[HSE06] rhombohedral HfNaON in #166: calculated energy gap = 4.77 eV
[r²SCAN+D4] trigonal La2CCl2 in #164, (0001) slab: valence band maximum below the vacuum level = 5.49 eV